LDA gives bismuth substituting for silicon in wurtzite-stannite Cu₂MnSiSe₄ (1 in 4) a theoretical widest gap near the Fermi level of 0.372 eV and a theoretical gap between filled and empty levels of 0.000 eV.
r2SCAN predicts that gold substituting for silver in tetragonal LiAgSO₄ (I-4) (1 in 5) has a theoretical widest gap near the Fermi level of 3.237 eV and a theoretical gap between filled and empty levels of 3.237 eV.
HSE06 gives a neutral S vacancy (site 6 of 6) in CdZn2S3 (Cm) (36-atom cell) a theoretical widest gap near the Fermi level of 2.845 eV and a theoretical gap between filled and empty levels of 2.845 eV.
HISS gives a neutral aluminum-on-gallium antisite in monoclinic In₃Ga₂AlSb₆ (P2) (24-atom cell) a theoretical widest gap near the Fermi level of 0.980 eV and a theoretical gap between filled and empty levels of 0.980 eV.